We ran DFT-HSE06 on neutral V_In (site 5 of 6) in In6PSb5 [Cm] (36-atom supercell, referenced to the pure elements) (remark: doubtful: it includes the strain energy of another functional's geometry) and found that its ΔE_f is 3.30 eV.
When LaAl [Cmcm] is calculated with DFT-r2SCAN, the unit-cell edge length a is 9.483 angstrom, the unit-cell edge length b is 7.792 angstrom, the unit-cell parameter c is 5.751 angstrom, the ρ is 5.186 g/cc, the average nearest-neighbor distance ⟨d_NN⟩ is 2.998 angstrom and the average distance from Al to its 2 nearest neighbors is 2.753 angstrom. Measurements on it find a density of 5.145 g/cm³ (X-ray density).
When RuPb2 intermetallic [P4_2/mnm] is calculated with DFT-r2SCAN, the electronic density of states near the Fermi level (within about 0.4 eV) is 0.494 states/eV per atom, the Hill shear modulus is 37.47 GPa, the Hill Young's modulus E_H is 98.34 GPa and the ν_VRH is 0.312.
We ran HSEsol+SOC on LaAg2Al2 intermetallic [I4/mmm] and found that its electronic density of states near the Fermi level (within about 0.4 eV) is 0.495 states/eV per atom.
We ran rev-vdW-DF2 on a nanosheet of tungsten molybdenum sulfide (WMo2S6) [Cm] (2-layer) and found that its calculated E_g is 1.14 eV.
When the (101) surface of CaSc4Zn5 [P4/mmm] (9.9 Å film) is calculated with DFT-r2SCAN, the surface energy is 1.48 J/m2.
We ran DFT-PBEsol on a film, in (110) orientation, of indium telluride (In2Te) (thickness of about 12 Å, with substitution of the outermost In by Au) and found that its work function φ is 4.32 eV.
We ran r²SCAN+rVV10 on the (100) surface of Ti2Co2Cu [P4/mbm] (6.7 Å film) and found that its surface energy is 2.65 J/m2.